LaRu2SiP (I4mm) by PBEsol+SOC -> density of states within about 0.2 eV of the Fermi level 0.441 states/eV per atom
FeCuGa$_{2}$ (P4/mmm, tetragonal) by PBEsol+SOC -> density of states within about 0.2 eV of the Fermi level 0.547 states/eV per atom, largest spin moment on one atom 1.458 μB, largest orbital moment on one atom, in size 0.067 μB
TiFe4Ir (F-43m), +2.4% uniaxial strain along [001], other dimensions held by rVV10 -> density of states within about 0.2 eV of the Fermi level 1.230 states/eV per atom, spin polarisation near the Fermi level -27.56 %, largest spin moment on one atom 1.912 μB, magnetocrystalline anisotropy (positive for an easy axis) -0.022 meV/atom, magnetocrystalline anisotropy per volume (positive for an easy axis) -0.272 MJ/m³, orbital moment of the most magnetic element 0.098 μB
MnNi$_{3}$Te$_{2}$Se$_{2}$ (Cmm2, orthorhombic) by PBEsol+SOC -> density of states within about 0.2 eV of the Fermi level 0.570 states/eV per atom
GdC$_{2}$ (C2/c, monoclinic) by r²SCAN+SOC -> density of states within about 0.2 eV of the Fermi level 0.265 states/eV per atom, largest spin moment on one atom 6.724 μB, largest orbital moment on one atom, in size 0.002 μB
Hf3Cr2In3 (Immm) by SOGGA (remark: not the ground state) -> density of states within about 0.2 eV of the Fermi level 0.776 states/eV per atom, spin polarisation near the Fermi level -10.53 %, largest spin moment on one atom 2.542 μB
Nb$_{2}$Si$_{3}$C$_{5}$ (I$\bar{4}$m2, tetragonal), (001) in-plane biaxial strain of -3.6%, no out-of-plane cell relaxation by DFT (PBEsol) -> density of states within about 0.2 eV of the Fermi level 0.252 states/eV per atom, energy relative to the unstrained cell 48.51 meV/atom, mean in-plane stress, positive in tension -19.56 GPa
Eu$_{4}$Sb$_{2}$O (I4/mmm, tetragonal), +0.8% isotropic strain within the (001) plane by r2SCAN meta-GGA (remark: doubtful: the average over energy may be far from the value at the Fermi level itself, and can even change the other way) -> density of states within about 0.2 eV of the Fermi level 0.370 states/eV per atom
Ni$_{3}$Sn$_{4}$ (C2/m, monoclinic) by DFT (PBEsol) (remark: doubtful: the average over energy may be far from the value at the Fermi level itself, and can even change the other way) -> density of states within about 0.2 eV of the Fermi level 0.403 states/eV per atom
MgTiAg$_{4}$ (Cmmm, orthorhombic), +0.75% uniaxial strain parallel to [100] by SCAN+rVV10 -> density of states within about 0.2 eV of the Fermi level 0.428 states/eV per atom
Sc$_{3}$Zr$_{3}$MnSb$_{2}$ (P$\bar{6}$2m, hexagonal), 2 GPa by vdW-DF2 -> density of states within about 0.2 eV of the Fermi level 1.297 states/eV per atom
Ga4SbBi3 (P-43m) by HSE06 hybrid DFT -> density of states within about 0.2 eV of the Fermi level 0.015 states/eV per atom
Sr$_{2}$Os$_{4}$GeP$_{3}$ (Amm2, orthorhombic), 12 GPa by N12 -> density of states within about 0.2 eV of the Fermi level 0.361 states/eV per atom
2H-NbS$_{2}$ (P6$_{3}$/mmc, hexagonal), -2% uniaxial strain parallel to [11$\bar{2}$0] by optB88-vdW -> density of states within about 0.2 eV of the Fermi level 0.912 states/eV per atom, energy relative to the unstrained cell 3.659 meV/atom, uniaxial stress, positive in tension -3.205 GPa
Ta$_{3}$Ru (P4/mmm, tetragonal), -1.5% isotropic strain within the (001) plane by optPBE-vdW -> density of states within about 0.2 eV of the Fermi level 0.483 states/eV per atom, mean Fermi velocity 5.162 10⁵ m/s, energy relative to the unstrained cell 9.420 meV/atom, mean in-plane stress, positive in tension -5.762 GPa
Sc$_{4}$PAsBi$_{2}$ (P2/m, monoclinic), (010) in-plane biaxial strain of -3%, no out-of-plane cell relaxation by r²SCAN+rVV10 -> density of states within about 0.2 eV of the Fermi level 0.204 states/eV per atom
TiMo$_{2}$SiN$_{2}$ (P4mm, tetragonal) by r2SCAN meta-GGA -> density of states within about 0.2 eV of the Fermi level 0.840 states/eV per atom
Ba$_{2}$Ga$_{3}$Al$_{4}$Ge (P$\bar{4}$m2, tetragonal) by optB88-vdW -> density of states within about 0.2 eV of the Fermi level 0.230 states/eV per atom
Ag$_{3}$Sn (Fm$\bar{3}$m, cubic), at the lattice parameters of Pd$_{3}$Sn by optB88-vdW -> density of states within about 0.2 eV of the Fermi level 0.199 states/eV per atom, mean Fermi velocity 13.03 10⁵ m/s
Ga$_{2}$Au$_{2}$Sn (P3m1, trigonal) by r2SCAN meta-GGA (remark: doubtful) -> density of states within about 0.2 eV of the Fermi level 0.424 states/eV per atom
Pt$_{2}$GeSi$_{2}$ (P6$_{3}$/mmc, hexagonal), at the lattice parameters of Pt$_{2}$SnSi$_{2}$ by DFT-LDA -> density of states within about 0.2 eV of the Fermi level 0.377 states/eV per atom
Sr$_{2}$CoAl (R3m, rhombohedral) by DFT (PBEsol) -> density of states within about 0.2 eV of the Fermi level 0.861 states/eV per atom, mean Fermi velocity 2.915 10⁵ m/s, shear modulus (Hill average) 7.53 GPa, Young's modulus (Hill average) 20.51 GPa, elastic constant C11 50.93 GPa, elastic constant C12 33.69 GPa
TiTaCo$_{3}$Ag (R3m, rhombohedral) by r2SCAN meta-GGA -> density of states within about 0.2 eV of the Fermi level 0.869 states/eV per atom, spin polarisation near the Fermi level 21.06 %, largest spin moment on one atom 1.757 μB
Sc$_{3}$GeN (Pm$\bar{3}$m, cubic), 6 GPa by HSE12 -> density of states within about 0.2 eV of the Fermi level 0.402 states/eV per atom
YZnAl (P6$_{3}$/mmc, hexagonal), -3.6% isotropic strain within the (0001) plane by r2SCAN meta-GGA (remark: doubtful: the average over energy may be far from the value at the Fermi level itself, and can even change the other way) -> density of states within about 0.2 eV of the Fermi level 0.534 states/eV per atom
Co$_{4}$Ni (Immm, orthorhombic), -2% isotropic strain within the (100) plane by vdW-DF-cx -> density of states within about 0.2 eV of the Fermi level 1.076 states/eV per atom, spin polarisation near the Fermi level -68.92 %, largest spin moment on one atom 1.561 μB
HfPt$_{2}$Se$_{5}$Te (P3m1, trigonal), at the lattice parameters of VPt$_{2}$Se$_{5}$Te by r²SCAN-L -> density of states within about 0.2 eV of the Fermi level 0.132 states/eV per atom
In$_{3}$Ga$_{2}$AsSb$_{4}$ (R3m, rhombohedral), +0.5% isotropic strain within the (0001) plane by WC -> density of states within about 0.2 eV of the Fermi level 0.046 states/eV per atom, energy relative to the unstrained cell 0.468 meV/atom, mean in-plane stress, positive in tension 0.462 GPa
CoFe (Pnma) by r2SCAN meta-GGA -> density of states within about 0.2 eV of the Fermi level 0.616 states/eV per atom, spin polarisation near the Fermi level -59.01 %, largest spin moment on one atom 2.973 μB; vs measured: CoFe (CuZn type, Pm-3m): ordered moment 3 μB (for Fe, ordered state)
Sr$_{3}$Zn$_{4}$Si$_{2}$ (C2/m, monoclinic), +1.5% isotropic strain within the (001) plane by DFT (PBEsol) -> density of states within about 0.2 eV of the Fermi level 0.447 states/eV per atom, energy relative to the unstrained cell 3.314 meV/atom, mean in-plane stress, positive in tension 1.602 GPa
Hf$_{2}$TaTe$_{6}$ (C2/m, monoclinic) by AM05 -> density of states within about 0.2 eV of the Fermi level 0.445 states/eV per atom
Ti$_{3}$Ga (I4/mmm, tetragonal) by WC -> density of states within about 0.2 eV of the Fermi level 0.956 states/eV per atom, mean Fermi velocity 2.529 10⁵ m/s